r2SCAN+rVV10 run on H-covered Ge(111) with one adatom bound to each topmost Ge, etch step (*Ge)GeHF2 + HF(g) + H2O(g) → *GeH + GeHF3(g) + H2O(g) (HF breaking the last Ge-Ge back bond, with H2O as the proton's relay), in-plane cell area of 1.25 nm² finished: ZPE(TS) − ZPE(adsorbed reactant) = -0.12 eV, vibrational zero-point correction to the saddle-point energy relative to the infinitely separated reactants = 0.05 eV, ZPE correction to the coadsorption energy of both molecules before reaction = 0.17 eV, ZPE(separated products) − ZPE(separated reactants) = 0.00 eV
r2SCAN+rVV10 run on (101) surface of α-cristobalite SiO2 with 4.9 F/nm², ligand transfer F* + B(OCH3)3 → OCH3* + BF(OCH3)2, which hands OCH3 to a top Si atom (originally bonded to 3 O and 1 F), cell area 1.63 nm² finished: zero-point vibrational energy correction to the barrier from the adsorbed state = 0.00 eV, change in zero-point energy from the separated reactants to the transition state = 0.00 eV, ZPE correction to E_ads before reaction = 0 eV, ΔE_ZPE for the reaction, from isolated reactants to isolated products = -0.01 eV